HSE run on alpha-GaN, N self-interstitial, charge +2, spin 1/2, about C1 symmetry, nucleus: N with 4 Ga at 1.88 to 1.96 Å, 3.69 Å from the atom with the most spin finished: principal ¹⁴N hyperfine value (smallest in size) = 3.88 MHz, principal ¹⁴N hyperfine value (middle in size) = 3.89 MHz, principal ¹⁴N hyperfine value (largest in size) = 8.11 MHz, core-polarization part of the isotropic ¹⁴N hyperfine coupling = -1.26 MHz
r²SCAN+rVV10 run on B- and P-doped silica glass with B:P:Si = 3:2:14 (simulated as Si28B6P4O75), one CH4 molecule, at the migration bottleneck of one glass model, centred 2.88 Å from the nearest atom before gas insertion, tightest contact 2.45 Å from guest H to host O (remark: not checked against measurements; the glass is a bond-switching model; bonds of the glass change; the gas only turns or shifts at the saddle; counted from a lower form of the glass) finished: barrier to permeation (highest point of the easiest path through the glass, relative to the free gas) = 1.00 eV, barrier to diffusion (highest point of the easiest path through the glass, relative to the lowest site) = 1.29 eV, zero-point correction to the barrier to permeation = 0.07 eV
LDA run on wurtzite AlN alloyed with Ca and Si at 16.7% and 16.7% of the cation sites, respectively, (0001) film, -2% biaxial strain, one Al32Ca8Si8N48 SQS (remark: the same calculation in r2SCAN+rVV10 missed its lab check; functionals disagree widely) finished: electromechanical coupling kt² = 2.8 %
LAK on r²SCAN geometries run on amorphous ternary oxide containing gallium and zinc in a mole ratio of 5 to 1, Zn atom (bonded to 4 O; 2.48 Å from the defect) at an O vacancy holding two H (charge +2; as one H on metal and a hydroxyl; the missing O was bonded to 2 Ga and 2 Zn; nearest metals Ga at 1.8 Å, Zn at 2.2 Å, Ga at 2.3 Å, Zn at 2.5 Å and Ga at 3.2 Å) (remark: such values missed their lab check; a learned potential made the glass) finished: quadrupole coupling C_Q of ⁶⁷Zn = -17.2 MHz
rev-vdW-DF2 run on Si-terminated NbSi2(10-12) slab with one C atom substituted for Si in its uppermost atomic plane, C displaced from the lattice site after relaxation finished: height of C above the clean surface's top atoms = -0.47 Å, displacement of C from the lattice site = 1.94 Å, distance from C to the nearest Si = 1.85 Å, distance from C to the nearest Nb = 2.27 Å, Bader charge of C = -2.03 e, largest displacement of a host atom = 0.39 Å
r²SCAN + spin-orbit coupling run on SrGa2H2 (P-3m1, No. 164), r2SCAN-relaxed structure (remark: its Fermi surface is small, so slight doping could change this greatly) finished: product ρλ of resistivity and mean free path (constant mean free path, along a) = 169 ×10⁻¹⁶ Ω m², product ρλ of resistivity and mean free path (constant mean free path, along c) = 210 ×10⁻¹⁶ Ω m², product ρλ of resistivity and mean free path (constant mean free path, from the conductivity's mean over directions) = 180 ×10⁻¹⁶ Ω m²
ωB97M-V//r²SCAN+rVV10 run on amorphous Si3N4, surface groups: 4.3 NH2/nm² + 4.3 NH/nm², reaction C5H7O2* + H2O → Hacac + OH* at a full inhibitor layer of acetylacetone (enol) (bound by Hacac + NH2* → C5H7O2* + NH3; 3.4 per nm²), lateral cell area: 1.16 nm² (remark: r2SCAN+rVV10 missed its lab check on layers' densities and losses; its edge-sharing tetrahedra may be unusually reactive; one patch of a glass that a learned potential made; the slab has a lower form) finished: reaction energy (from the separated reactants to the adsorbed products) = -0.61 eV, reaction energy (from the separated reactants to the separated products) = 0.03 eV, desorption energy of the gaseous product = 0.64 eV
scalar-relativistic CCSD(T) run on free pair of neutral vanadium and barium atoms, lowest state found, head-on (180° c.m. scattering), c.m. energies (remark: not checked against measurements; less sure, as one determinant describes the pair poorly) finished: distance of closest approach (at 1 eV) = 2.162 Å, distance of closest approach (at 3 eV) = 1.955 Å, distance of closest approach (at 10 eV) = 1.689 Å, distance of closest approach (at 30 eV) = 1.425 Å, distance of closest approach (at 300 eV) = 0.870 Å
optB88-vdW//rev-vdW-DF2 run on reaction Ti(CH3CH(CH2)CH3)Cl3* + H* → TiCl3* + CH3CH(CH3)CH3* on Al-terminated γ-TiAl(110) (remark: this method puts whole depositions too far uphill) finished: reaction energy (each species adsorbed separately) = 0.11 eV
rev-vdW-DF2 run on one titanium atom on free-standing monolayer 1H-TaS2 with oxygen in place of one sulfur of the upper face, adsorption minimum, atom coming from beneath the sheet (remark: the same calculation in r2SCAN+rVV10 missed its lab check) finished: height above the sheet's mid-plane = -2.27 Å
ωB97M-V without VV10//ωB97X-D3(BJ) run on gaseous ZrCl(OH), name: chloro(hydroxo)zirconium (remark: not checked against measurements; a ground state's spin is unsure) finished: mean static electronic polarizability = 13.7 Å³
GGA-PBEsol run on Rh self-diffusion along the coincidence interface of Rh(111) with TiN(001), matched at 16:11 surface cells, rotated by 4.3°, TiN strained by 2.4% and -0.8% (remark: the same calculation in r2SCAN missed its lab check; an idealized interface) finished: formation energy of the Rh vacancy = 1.17 eV, formation energy of the Rh self-interstitial = 3.99 eV
HSE06-D3(BJ)//r²SCAN+rVV10 with a CCSD(T) cluster correction run on Cl-covered Si(111), reaction GeH4(g) + Cl* → H* + GeH3Cl(g) (exchange with a surface group; the two bonds swap partners) at a surface Si atom, 1.15 nm² slab cell (remark: not checked against measurements) finished: adsorption energy before reaction (negative if bound) = -0.18 eV, reaction energy (from the separated reactants to the separated products) = 0.25 eV, reaction energy (from the separated reactants to the adsorbed products, before desorption) = -0.05 eV, desorption energy of the gaseous product = 0.30 eV
ωB97M-V//ωB97X-D3(BJ) run on gaseous Pd(acac), name: (acetylacetonato)palladium (remark: spin-contaminated) finished: change in the cation's energy on relaxing from the neutral's geometry = -0.45 eV
optB88-vdW//rev-vdW-DF2 run on Mo(110) surface reaction step AlH3Cl(s) + MoCl4(s) → MoHCl4(s) + AlH2Cl(s), with (s) denoting an adsorbed surface species (remark: this method puts whole depositions too far uphill; a bond is so stretched that an adsorbate may be little more than its pieces) finished: reaction energy (each species adsorbed separately) = 0.60 eV
optB88-vdW//rev-vdW-DF2 run on reaction of adsorbed cyclo[CCH2CH2CHCCHCH2CH] with adsorbed O to adsorbed cyclo[CCCH2CH2CCHCH2CH] and OH on Ir(111) (remark: not checked against measurements) finished: reaction energy (each species adsorbed separately) = 0.01 eV
GGA-PBEsol run on layered hexagonal (held flat) ZnO with Sr on 8.33% of the cation sites, stress-free, one quasi-random Zn44Sr4O48 cell (remark: not checked against measurements) finished: energy relative to the wurtzite phase = 125.6 meV per formula unit
rev-vdW-DF2//r²SCAN+rVV10 run on bare TiN(100), reaction Mo(NtBu)2(NMe2)2 → Mo(NtBu)2(NMe2)* + NMe2* (Mo(NtBu)2(NMe2)2 = bis(tert-butylimido)bis(dimethylamido)molybdenum) at a full inhibitor layer of butanal (bound by butanal → C4H7O* + ½ H2; 5.6 per nm²), less one molecule per cell,, 1.78 nm² cell (remark: not checked against measurements; an unconfirmed saddle) finished: transition-state energy (relative to the separated reactants) = 1.85 eV, activation barrier (from the adsorbed state) = 2.50 eV, shift of the transition-state energy by the inhibitor (inhibited less uninhibited surface, each at its best site) = 4.02 eV
r²SCAN+rVV10 run on single Ir adatom on clean tetragonal W2N(001) (β-Mo2N structure) (remark: this method missed its lab check on barriers; the adatom is metastable, as it's lower once it enters or rearranges the surface; the slab's magnetism may be an artefact; the surface is metastable, as it has a lower form) finished: hopping diffusion barrier in the easiest direction = 1.462 eV, hopping diffusion barrier in the second easiest direction = 1.462 eV
r²SCAN on HSE06 geometries run on α-Al2O3, Cu atom occupying an Al lattice site, charge +1, spin 1/2, about C1 symmetry, nucleus: Al with 6 O at 1.84 to 1.96 Å, 2.81 Å from the atom with the most spin (remark: the isotropic part lacks core polarization) finished: isotropic ²⁷Al hyperfine coupling a = -7.38 MHz, axial ²⁷Al hyperfine coupling b (A∥ = a + 2b) = 0.52 MHz
LDA run on antiparallel bilayer HfSe2 sliding from AbC AcB to AbC BaC stacking, ε_xx = ε_yy = +4%, atomic planes listed from the bottom, A/B/C for anions and a/b/c for cations (remark: the same calculation in r2SCAN+rVV10 missed its lab check) finished: width of a shear domain wall (Frenkel-Kontorova model) = 4.44 nm
LAK run on MgAlSi (Pnma, No. 62) (remark: not checked against measurements) finished: Fermi surface area summed over both spins = 20.1 Å⁻², mean Fermi velocity = 10.0 ×10⁵ m/s, density of states at the Fermi level = 0.237 states/(eV atom)
LDA run on Lu-substituted wurtzite AlN (16.7% cation-site substitution), (0001) film, +1% biaxial strain, one Al40Lu8N48 SQS (remark: the same calculation in r2SCAN+rVV10 missed its lab check) finished: optical permittivity perpendicular to c = 4.98, optical permittivity along c = 5.19
ωB97M-V/SMD//B3LYP-D4 run on third activated complex of the reaction in which an aqueous OH⁻ ion breaks the germanium–silicon bond of the SiGe model compound Ge(OH)3-SiH3, 3 further explicit waters, etchant at 1 mol/L, associative path; at this point: H transfer finished: intrinsic atomic orbital charge on the central Ge = 1.74 e, intrinsic atomic orbital charge on the leaving Si = -0.04 e